| crystal | space group | system | theory | Sn–Se nearest-neighbour bond length for charge +2 [Å] | off-center displacement of Sn (charge state +2) [Å] |
|---|---|---|---|---|---|
| gamma-InSe | R3m | Sn on Se's site, on the 3a site with 3 In neighbours at a mean 2.65 Å | hybrid DFT (HSE06) | 2.82 | 2.63 |